formula, space group, theory, average distance from the P site to its first coordination shell [Å]
trimagnesium diphosphide (Mg₃P₂), C2/m, HSE06 hybrid DFT, 2.649